Calculations on D022 VPd3 (I4/mmm) (+3% shear strain between [100] and [001]) with MEAM (force field) (remark: without LO-TO splitting) yield a top zone-centre optical mode of 275 cm-1.
With r2SCAN+D3(BJ), we obtain for CuZnI3Br (P1, No. 1) (remark: without LO-TO splitting) a top zone-centre optical mode of 221 cm-1.
Calculations on HfPt2Ag (I4/mmm, No. 139) with r2SCAN (remark: without LO-TO splitting) yield a top zone-centre optical mode of 173 cm-1.
With PBEsol, we obtain for ordered In0.25Al0.75P0.5Sb0.5 (R3m, No. 160) (ε_biax = +0.5% in the (0001) plane) (remark: without LO-TO splitting) a top zone-centre optical mode of 422 cm-1.
Calculations on Mg3GeO (Pm-3m, No. 221) with SevenNet-0 (machine-learned potential) (remark: without LO-TO splitting) yield a top zone-centre optical mode of 388 cm-1.
Calculations on SrAgZn2Si2 (P-3m1, No. 164) with PET-OMat-S (machine-learned potential) (remark: without LO-TO splitting) yield a top zone-centre optical mode of 266 cm-1.
With HSE06, we obtain for γ-TiCu (P4/nmm, No. 129) (+3% equibiaxial strain in (110), other strain components zero) (remark: without LO-TO splitting) a top zone-centre optical mode of 294 cm-1.
Calculations on Hf2CrN3 (Immm, No. 71) (+1.5% equibiaxial strain in (001), other strain components zero) with PBEsol (remark: without LO-TO splitting) yield a top zone-centre optical mode of 608 cm-1.
With r2SCAN, we obtain for Cu2C (Fm-3m, No. 225) (remark: without LO-TO splitting) a top zone-centre optical mode of 345 cm-1.
With PET-OMat-S+D3(BJ) (machine-learned potential), we obtain for MgZn5Se4Te2 (P31m, No. 157) (remark: without LO-TO splitting) a top zone-centre optical mode of 278 cm-1.
Calculations on Sn7C (Amm2, No. 38) with r2SCAN (remark: without LO-TO splitting) yield a top zone-centre optical mode of 456 cm-1.
With PBEsol, we obtain for Cu3Sn (P6_3/mmc, No. 194) (applied [1-100]–[11-20] shear of +2.25%) (remark: without LO-TO splitting) a top zone-centre optical mode of 229 cm-1.
Calculations on Ba2LaRuO6 (P-1) (+1% biaxial strain in the (100) plane, other dimensions held) with MACE-MPA-0+D3(BJ) (machine-learned potential) (remark: not the ground state; without LO-TO splitting) yield a top zone-centre optical mode of 702 cm-1.
With SG4, we obtain for Ga2Al3N5 (R3m) (remark: without LO-TO splitting) a top zone-centre optical mode of 814 cm-1.
Calculations on LuAgSeTe (R-3m, No. 166) with PBEsol (remark: without LO-TO splitting) yield a top zone-centre optical mode of 185 cm-1.
With LDA, we obtain for cadmium diarsenide (CdAs2) (I4_122, No. 98) (remark: without LO-TO splitting) a top zone-centre optical mode of 257 cm-1.